- sinoite (Si<sub>2</sub>N<sub>2</sub>O), -1% uniaxial strain along [001]: PBEsol energy relative to the unstrained cell 1.193 meV/atom, uniaxial stress, positive in tension -2.978 GPa
- ordered Hf<sub>0.75</sub>Ti<sub>0.25</sub>O<sub>2</sub> (C222), +1% biaxial strain in the (001) plane: PBE energy relative to the unstrained cell 1.457 meV/atom, mean in-plane stress, positive in tension 1.881 GPa
- AlPN<sub>2</sub>, 2D sheet, +0.8% biaxial strain in its plane: PBE+D4 energy relative to the unstrained cell 2.126 meV/atom, mean in-plane stress, positive in tension 2.433 N/m
- ordered SnS<sub>1.75</sub>Se<sub>0.25</sub> (Cm), +2% uniaxial strain along [001], other dimensions held: PET-OMat-S+D3(BJ) (machine-learned potential) energy relative to the unstrained cell 3.373 meV/atom, uniaxial stress, positive in tension 2.292 GPa
- Be<sub>12</sub>Pt (I4/mmm), +1.5% uniaxial strain along [001]: CHGNet 0.3.0 (machine-learned potential) energy relative to the unstrained cell 0.734 meV/atom, uniaxial stress, positive in tension 1.746 GPa
- Na<sub>2</sub>KS<sub>3</sub> (Amm2), +1.5% uniaxial strain along [100]: PET-OMAD-S (machine-learned potential) energy relative to the unstrained cell 0.504 meV/atom, uniaxial stress, positive in tension 0.426 GPa
- KO<sub>3</sub>Cl (Pnma), +4.5% shear strain between [001] and [100]: SevenNet-0 (machine-learned potential) energy relative to the unstrained cell 0.756 meV/atom, shear stress 0.289 GPa
- ZrTi<sub>2</sub>VC<sub>4</sub> (Pmmm), -3.6% biaxial strain in the (001) plane: PET-MAD-S 1.6 (machine-learned potential) energy relative to the unstrained cell 49.30 meV/atom, mean in-plane stress, positive in tension -21.86 GPa
- Al<sub>4</sub>TeSe<sub>2</sub>S (P3m1), +0.75% shear strain between [1-100] and [0001]: r2SCAN+rVV10 energy relative to the unstrained cell 0.034 meV/atom, shear stress 0.063 GPa
- Bi<sub>2</sub>Sb<sub>4</sub>SeTe<sub>8</sub> (Cm), +3% biaxial strain in the (100) plane: SevenNet-l3i5+D3(BJ) (machine-learned potential) energy relative to the unstrained cell 6.505 meV/atom, mean in-plane stress, positive in tension 1.050 GPa
- Mo3CrN4 (P-3m1), -0.8% uniaxial strain along [1-100]: MACE-MPA-0 (machine-learned potential) energy relative to the unstrained cell 0.954 meV/atom, uniaxial stress, positive in tension -3.991 GPa
- ZrSiC<sub>2</sub> (P3m1), +0.8% biaxial strain in the (0001) plane: PET-OMat-S (machine-learned potential) energy relative to the unstrained cell 1.680 meV/atom, mean in-plane stress, positive in tension 2.452 GPa
- Ba2ZrTiO6 (Fm-3m), +0.5% uniaxial strain along [110]: PET-OMat-S+D3(BJ) (machine-learned potential) energy relative to the unstrained cell 0.271 meV/atom, uniaxial stress, positive in tension 1.237 GPa
- SnGeSi2O8 (Imm2), -1.2% biaxial strain in the (100) plane: rigid-ion Morse (force field) energy relative to the unstrained cell 4.596 meV/atom, mean in-plane stress, positive in tension -6.579 GPa
- Zn2SSe (P-4m2), +2% biaxial strain in the (001) plane, other dimensions held: CHGNet 0.3.0 (machine-learned potential) energy relative to the unstrained cell 4.385 meV/atom, mean in-plane stress, positive in tension 1.885 GPa
- ordered Sn<sub>0.25</sub>Si<sub>0.25</sub>Ge<sub>0.5</sub> (R3m), -1.6% uniaxial strain along [0001]: PET-MAD-S 1.6 (machine-learned potential) energy relative to the unstrained cell 2.182 meV/atom, uniaxial stress, positive in tension -1.715 GPa
- ordered Ga<sub>1.5</sub>Al<sub>0.5</sub>O<sub>3</sub> (R3), +1% biaxial strain in the (0001) plane: GFN1-xTB (tight binding) energy relative to the unstrained cell 1.923 meV/atom, mean in-plane stress, positive in tension 2.925 GPa
- S (P3<sub>1</sub>21), +2.25% biaxial strain in the (0001) plane: revPBE+D3 energy relative to the unstrained cell 1.668 meV/atom, mean in-plane stress, positive in tension 0.432 GPa
- V<sub>3</sub>B<sub>2</sub> (P4/mbm), +1.5% shear strain between [001] and [100]: PET-MAD-S 1.6 (machine-learned potential) energy relative to the unstrained cell 1.299 meV/atom, shear stress 2.876 GPa
- HfTiO4 (C2/m), -0.8% biaxial strain in the (001) plane: PET-OMAD-S (machine-learned potential) energy relative to the unstrained cell 1.451 meV/atom, mean in-plane stress, positive in tension -2.279 GPa
- MgSn<sub>2</sub>O<sub>3</sub> (P2<sub>1</sub>/m), -1.2% uniaxial strain along [010]: PET-OMat-S+D3(BJ) (machine-learned potential) energy relative to the unstrained cell 0.509 meV/atom, uniaxial stress, positive in tension -0.694 GPa
- SnSi<sub>5</sub>Ge<sub>6</sub> (P-4m2), +2.25% shear strain between [110] and [001]: PBEsol energy relative to the unstrained cell 2.131 meV/atom, shear stress 1.345 GPa
- La<sub>2</sub>Ti<sub>2</sub>O<sub>7</sub> pyrochlore, +2% biaxial strain in the (001) plane: PBEsol energy relative to the unstrained cell 9.614 meV/atom, mean in-plane stress, positive in tension 5.958 GPa
- CoNi2Si6 (P-3m1), -4.5% biaxial strain in the (0001) plane, other dimensions held: GFN1-xTB (tight binding) energy relative to the unstrained cell 52.77 meV/atom, mean in-plane stress, positive in tension -14.80 GPa
- C3Si2 (R3m), -1% biaxial strain in the (11-20) plane: MEAM (force field) energy relative to the unstrained cell -3.465 meV/atom, mean in-plane stress, positive in tension -5.359 GPa
- ZrNb<sub>5</sub> (P2/m), +1.5% uniaxial strain along [010], other dimensions held: ADP (force field) energy relative to the unstrained cell 2.162 meV/atom, uniaxial stress, positive in tension 2.495 GPa
- Ba<sub>2</sub>TiSnO<sub>6</sub> (Fm-3m), +1.6% biaxial strain in the (001) plane: PBEsol energy relative to the unstrained cell 6.252 meV/atom, mean in-plane stress, positive in tension 4.842 GPa
- Ga2Al3PSb4 (R3m), -1% biaxial strain in the (0001) plane: PBEsol energy relative to the unstrained cell 2.341 meV/atom, mean in-plane stress, positive in tension -1.317 GPa
- Al<sub>4</sub>GaP<sub>4</sub>Sb (Cm), -1.5% biaxial strain in the (001) plane: GFN1-xTB (tight binding) energy relative to the unstrained cell 3.363 meV/atom, mean in-plane stress, positive in tension -1.658 GPa
- argutite (GeO<sub>2</sub>), -1% biaxial strain in the (001) plane: revPBE+D3 energy relative to the unstrained cell 1.998 meV/atom, mean in-plane stress, positive in tension -3.365 GPa
- MgCdNF (P3m1), +3% biaxial strain in the (0001) plane: PBEsol energy relative to the unstrained cell 8.578 meV/atom, mean in-plane stress, positive in tension 2.896 GPa
- MnCoNi6 (P4/mmm), +1.6% biaxial strain in the (001) plane: optB88-vdW (remark: doubtful: it includes the strain energy of another functional's geometry) energy relative to the unstrained cell -2.911 meV/atom